When (111) cleavage through a layer of substitutional Zr on Cu sites in Cu (copper) (Fm-3m, #225) (4.52 Zr per nm² or 1 per 4 primitive cells of the plane, neutral cell, cut between atomic planes 2.06 Å apart) is calculated with r2SCAN, the rigid separation energy (at a rigid opening of 0.25 Å) is 0.238 J/m², the rigid separation energy (at a rigid opening of 0.45 Å) is 0.602 J/m², the rigid separation energy (at a rigid opening of 0.51 Å) is 0.720 J/m², the rigid separation energy (at a rigid opening of 0.65 Å) is 0.991 J/m², the rigid separation energy (at a rigid opening of 0.9 Å) is 1.436 J/m² and the rigid separation energy (at a rigid opening of 1.4 Å) is 2.081 J/m².
When brittle cleavage on a (111) plane containing an interstitial helium layer in Al (aluminum) (Fm-3m, #225) (3.63 He per nm² or 1 per 4 primitive cells of the plane, neutral cell, cut between atomic planes 2.30 Å apart) is calculated with r2SCAN (remark: the guests by themselves already part the crystal), the rigid separation energy (at a rigid opening of 2.2 Å) is 0.498 J/m² and the rigid separation energy (rigidly separated, far apart) is 0.572 J/m².
When (0001) cleavage through a layer of substitutional Be on Ru sites in Ru (ruthenium) (P6_3/mmc, #194) (3.95 Be per nm² or 1 per 4 primitive cells of the plane, neutral cell, cut between atomic planes 2.13 Å apart) is calculated with r2SCAN, the rigid separation energy (at a rigid opening of 0.25 Å) is 0.443 J/m², the rigid separation energy (at a rigid opening of 0.45 Å) is 1.116 J/m², the rigid separation energy (at a rigid opening of 0.52 Å) is 1.367 J/m², the rigid separation energy (at a rigid opening of 0.65 Å) is 1.833 J/m², the rigid separation energy (at a rigid opening of 0.9 Å) is 2.666 J/m² and the rigid separation energy (at a rigid opening of 1.4 Å) is 3.912 J/m².
When (111) cleavage through a layer of substitutional Ga on Si sites in Si (silicon) (Fd-3m, #227) (1.95 Ga per nm² or 1 per 4 primitive cells of the plane, neutral cell, cut between atomic planes 2.36 Å apart) is calculated with r2SCAN, the rigid separation energy (at a rigid opening of 2.2 Å) is 2.881 J/m² and the rigid separation energy (rigidly separated, far apart) is 3.018 J/m².
We ran PBEsol on (0001) cleavage through a layer of substitutional Zn on Co sites in Co (cobalt) (P6_3/mmc, #194) (4.78 Zn per nm² or 1 per 4 primitive cells of the plane, neutral cell, cut between atomic planes 1.98 Å apart) and found that its rigid separation energy (at a rigid opening of 0.25 Å) is 0.396 J/m², its rigid separation energy (at a rigid opening of 0.45 Å) is 1.003 J/m², its rigid separation energy (at a rigid opening of 0.53 Å) is 1.268 J/m², its rigid separation energy (at a rigid opening of 0.65 Å) is 1.663 J/m², its rigid separation energy (at a rigid opening of 0.9 Å) is 2.421 J/m² and its rigid separation energy (at a rigid opening of 1.4 Å) is 3.509 J/m².